Calculated properties

Crystal & Symmetry & Functional & Volume per atom [Å³ per atom] \\
\hline
NbMo$_{6}$ & R$\bar{3}$ & r²SCAN & 15.9 \\
MgSnGe$_{2}$O$_{6}$ & R3 & r²SCAN+rVV10 & 13.6 \\